Simulation summary

1. anatase TiO2 with 1 B for Ti and 1 interstitial H in 16 formula units, lowest arrangement found, stress-free, space group P1, the ideal anatase cell's axes a ≤ b: DFT-LDA (remark: not checked against measurements; includes local shifts around the defects) mean polar displacement of Ti along a 0.006 Å, mean polar displacement of Ti along b 0.010 Å, mean polar displacement of Ti along c 0.009 Å, ionic polarization from formal charges 13.4 μC/cm²
2. perovskite BaTiO3 with 1 Ta for Ti and 1 N for O in 8 formula units, lowest arrangement found, stress-free, space group Cm, pseudocubic axes a ≤ b ≤ c: DFT-LDA (remark: not checked against measurements; includes local shifts around the defects) mean polar displacement of Ti along a 0.069 Å, mean polar displacement of Ti along b 0.069 Å, mean polar displacement of Ti along c 0.094 Å
3. TiO$_2$ in the rutile structure with La on 1 of the Ti sites and Li on 1 of the interstitial sites in 16 formula units, lowest-energy configuration found, relaxed to zero stress, space group P1, parent rutile axes with a ≤ b: DFT (PBEsol) (remark: not checked against measurements; the rutile cell is partly reconstructed; the rutile cell can't hold a distortion that may lower it; undoped rutile TiO2 comes out much too soft; includes local shifts around the defects) mean polar displacement of Ti along a 0.030 Å, mean polar displacement of Ti along b 0.033 Å, mean polar displacement of Ti along c 0.006 Å
4. Ruddlesden-Popper-type Sr$_5$Ti$_4$O$_{13}$ with barium substituting for 4 of the strontium atoms in 2 formula units, lowest arrangement found, stress-free, space group Fmm2, the ideal Ruddlesden-Popper cell's axes a ≤ b: DFT (PBEsol) (remark: not checked against measurements; functionals disagree on how polar it is; includes local shifts around the defects) mean polar displacement of Ti along a 0.050 Å, mean polar displacement of Ti along b 0.050 Å, mean polar displacement of Ti along c 0.000 Å
5. Ruddlesden-Popper-type Sr$_5$Ti$_4$O$_{13}$ with zirconium substituting for 2 of the titanium atoms in 2 formula units, lowest arrangement found, stress-free, space group Cc, the ideal Ruddlesden-Popper cell's axes a ≤ b: DFT (PBEsol) (remark: not checked against measurements; includes local shifts around the defects) mean polar displacement of Ti along a 0.027 Å, mean polar displacement of Ti along b 0.027 Å, mean polar displacement of Ti along c 0.009 Å
6. Pb-substituted perovskite CaTiO$_3$ (1 Pb on Ca sites per 8 formula units), stress-free, space group Pm, pseudocubic axes a ≤ b ≤ c: DFT (PBEsol) (remark: not checked against measurements; the perovskite cell's tilts and polarity may come from its cation order; includes local shifts around the defects) mean polar displacement of Ti along a 0.000 Å, mean polar displacement of Ti along b 0.054 Å, mean polar displacement of Ti along c 0.051 Å
7. a (001) superlattice of perovskite SrTiO3 and SrZrO3, 2 and 2 cation planes in turn, stress-free, space group Pmc21, pseudocubic axes a ≤ b: DFT (PBEsol) (remark: not checked against measurements; omits the quantum motion that keeps real SrTiO3 non-polar) mean polar displacement of Ti along a 0.136 Å, mean polar displacement of Ti along b 0.136 Å, mean polar displacement of Ti along c 0.000 Å